| formula | symmetry | functional | result |
|---|---|---|---|
| TaSr2N3 | C2/c, No. 15 | GW (G0W0@r2SCAN) | calculated energy gap 3.80 eV |
| Mo3Y2O12 | C2/c, No. 15 | DFT-r2SCAN | Y 4d electron count per atom (filled states) 1.1; centre of gravity of the occupied Y 4d states with respect to the top of the valence band -2.91 eV; Mo 4d electron count per atom (filled states) 3.4; centre of gravity of the occupied Mo 4d states with respect to the top of the valence band -3.86 eV; O 2p electron count per atom (filled states) 4.8; centre of gravity of the occupied O 2p states with respect to the top of the valence band -2.08 eV |
| Ba5Ag2Ga | I4/mcm | DFT-r2SCAN | average Bader charge of Ba 0.94 e; average Bader charge of Ag -1.28 e; average Bader charge of Ga -2.06 e |
| Hf4C2BiSb | P-6m2 | DFT-r2SCAN | zz component of the C electric-field-gradient tensor in its principal axis system 0.10 ×10²¹ V/m²; EFG asymmetry parameter η at the C site 0.00; zz component of the Bi electric-field-gradient tensor in its principal axis system -44.2 ×10²¹ V/m²; EFG asymmetry parameter η at the Bi site 0.00; Bi quadrupolar coupling magnitude 451 MHz; maximum bismuth nuclear quadrupole resonance (NQR) frequency 75.1 MHz |